Computed values

Within DFT (LDA), In3GaN3As (Pm) (-2.4% uniaxial strain along [100]) is found to have an electronic DOS in a window of about ±0.2 eV centered on the Fermi energy of 0.112 states/eV per atom, a strain-induced change in total energy of 5.500 meV/atom and a uniaxial stress σ (positive in tension) of -4.303 GPa.

NbTi₃ZrN₅ (I4mm) was studied in LAK, where its electronic DOS in a window of about ±0.2 eV centered on the Fermi energy equals 0.384 states/eV per atom.

Within optB88-vdW, CdNb (Pmma) (+1% biaxial strain in the (001) plane) is found to have an electronic DOS in a window of about ±0.2 eV centered on the Fermi energy of 0.850 states/eV per atom and an average v_F of 3.573 10⁵ m/s.

Within DFT (PBEsol), ZnCoO₂ (R-3m) (started as R-3m) is found to have an electronic DOS in a window of about ±0.2 eV centered on the Fermi energy of 0.625 states/eV per atom, an average v_F of 1.488 10⁵ m/s, a highest spin magnetic moment among all atomic sites of 2.523 μ_B and a ΔE relative to P3m1 of 66.57 meV/atom.

V₂Hf₂CN₃ (C2/m) (+3% biaxial strain in the (100) plane) was studied in DFT (r2SCAN), where its electronic DOS in a window of about ±0.2 eV centered on the Fermi energy equals 0.562 states/eV per atom, its strain-induced change in total energy equals 30.39 meV/atom and its ⟨σ_∥⟩ (tension positive) equals 14.87 GPa.

Al₂CuPt (Cm) was studied in DFT (PBEsol), where its electronic DOS in a window of about ±0.2 eV centered on the Fermi energy equals 0.261 states/eV per atom, its average v_F equals 7.803 10⁵ m/s, its polarization-averaged intraband plasma energy equals 5.963 eV and its direction-averaged resistivity scaling figure of merit (ρ_0λ) equals 13.17 10⁻¹⁶ Ω m².

Au (Fm-3m) was studied in AM05, where its electronic DOS in a window of about ±0.2 eV centered on the Fermi energy equals 0.274 states/eV per atom and its average v_F equals 13.79 10⁵ m/s.

hexagonal close-packed Mg (at 3 GPa) was studied in LDA (VWN) (remark: doubtful), where its electronic DOS in a window of about ±0.2 eV centered on the Fermi energy equals 0.360 states/eV per atom.